Computed values

When BaNiO2 in Cmcm (+2.4% biaxial strain in the (100) plane) is calculated with r2SCAN meta-GGA, the avg. in-plane stress (+ = tension) is 4.130 GPa.
When BaSrSb2O6 in Cm (on the lattice of BaSrBi2O6) is calculated with r2SCAN meta-GGA, the optical transition energy (median) is 5.728 eV.
We ran r2SCAN+D3(BJ) on HfSnSe4 in P-3m1, no. 164 ((0001) in-plane biaxial strain of +1%) and found that its strain perpendicular to the (0001) plane is -0.565 %.
We ran r2SCAN meta-GGA on Ga4As3Bi in P-43m, no. 215 (under +1.5% shear between [001] and [110]) (remark: doubtful: the k-mesh, or the interpolation on it, may be too coarse) and found that its strain energy Es is 0.615 meV atom⁻¹ and its shear stress σs is 0.630 GPa.
When Sc2Ni2O7 in Fd-3m, no. 227 is calculated with PET-OMAD-S (machine-learned potential) (remark: without LO-TO splitting), the top zone-centre optical mode is 696 cm⁻¹.
We ran DFT (PBEsol) on MgS in R3m, no. 160 and found that its Debye temperature from elastic constants is 349.4 K.
We ran DFT (PBEsol) on PdAs2O6 in P-31m, no. 162 ((10-10) in-plane biaxial strain of -0.5%) and found that its density of states N(E) averaged over approximately EF ± 0.2 eV is 0.436 states/eV per atom, its strain energy Es is 0.448 meV atom⁻¹ and its avg. in-plane stress (+ = tension) is -1.200 GPa.
When Zr2P2Te in Immm, no. 71 is calculated with r2SCAN meta-GGA, the mass density is 4.863 g cm⁻³, the mean distance to the closest neighbouring atom is 2.671 Å, the lattice parameter along the a axis is 3.905 Å, the lattice parameter b is 5.185 Å, the c-axis length is 12.55 Å and the ⟨d⟩ from the P site to its 4 NNs is 2.594 Å.
When FeCoPtNi in P2/m, no. 10 is calculated with r2SCAN meta-GGA, the density of states N(E) averaged over approximately EF ± 0.2 eV is 0.579 states/eV per atom, the ⟨vF⟩ is 4.314 10⁵ m/s, the spin polarization ratio near the Fermi energy is -46.56 % and the maximum site-projected spin moment is 3.098 μ_B.
When GdYP2 in R-3m is calculated with r2SCAN meta-GGA, the net spin moment is 1.75 Bohr magnetons per atom.
When C8H18N2Te4 in C2/m, no. 12 is calculated with optB88-vdW, the directionally averaged hole effective mass (harmonic mean) is 1.217 m_0.
When FeIr2Al3 in P4/mmm, no. 123 is calculated with optB88-vdW (remark: doubtful: the average over energy may be far from the value at the Fermi level itself, and can even change the other way), the density of states N(E) averaged over approximately EF ± 0.2 eV is 0.510 states/eV per atom.
We ran r2SCAN meta-GGA on rutile VO2 in P42/mnm (+2.25% shear strain between [110] and [001]) and found that its mean distance to the closest neighbouring atom is 1.903 Å, its shortest bond length from V to its first coordination sphere is 1.896 Å and its first-shell V bond distance (max.) is 1.929 Å.
When InAlP2 in P3m1, no. 156 is calculated with HSE06 hybrid DFT, the cell volume per atom is 22.9 Å³/atom.
We ran r2SCAN meta-GGA on Cs2ScAgCl6 in Fm-3m, no. 225 and found that its directionally averaged hole effective mass (harmonic mean) is 0.962 m_0.
We ran DFT (PBEsol) on CsCl3 in R-3m, no. 166 and found that its calculated band gap is 2.61 eV.
We ran DFT (PBEsol) on Ni2Ru2Al5Si3 in Fmm2, no. 42 and found that its cell volume per atom is 14.7 Å³/atom.
When HfZr3S3Se5 in Cm (+3% shear strain between [010] and [100]) is calculated with SevenNet-0+D3(BJ) (machine-learned potential), the strain energy Es is 0.539 meV atom⁻¹ and the shear stress σs is 0.238 GPa.
When C2As4O4Se3 in C2/c, no. 15 is calculated with HSE06+D3 (remark: doubtful), the directionally averaged hole effective mass (harmonic mean) is 1.284 m_0.
When CaTiAs2O8 in P-3, no. 147 is calculated with r2SCAN meta-GGA, the conduction-band effective mass is 0.93 m_0.
When LaY2RhPd2Sn3 in Amm2, no. 38 is calculated with r2SCAN meta-GGA, the ΔEf is -0.99 eV atom⁻¹.
When FeAl in Pnma, no. 62 is calculated with WC (remark: doubtful: it includes the strain energy of another functional's geometry), the ΔEf is -0.26 eV atom⁻¹. As measured, FeAl (Pm-3m) has a formation enthalpy of -0.26452 eV/atom (298 K).
When Zr4TiS5 in C2/m, no. 12 is calculated with r2SCAN meta-GGA, the mass density is 4.964 g cm⁻³, the mean distance to the closest neighbouring atom is 2.475 Å, the lattice parameter along the a axis is 11.19 Å, the lattice parameter b is 5.132 Å, the c-axis length is 7.027 Å and the angle β between the conventional lattice vectors a and c is 108.2 degrees.
We ran HISS+SOC on Cd2HfZrN4 in Cmmm, no. 65 and found that its calculated band gap is 0.00 eV.